Calculated properties

## ZrN (space group #225), unsupported 0.4-nm-thick nanosheet with (111) faces, made, 3 atomic layers, both faces Zr-terminated, 300 K, current along [10-1]
PBEsol on rescaled r²SCAN geometries results
remark: not checked against measurements
ballistic conductance per unit width at E − EF = -0.2 eV: 7.50 G₀/nm
ballistic conductance per unit width at E − EF = -0.1 eV: 7.12 G₀/nm
ballistic conductance per unit width at E − EF = +0.1 eV: 6.54 G₀/nm
ballistic conductance per unit width at E − EF = +0.2 eV: 6.60 G₀/nm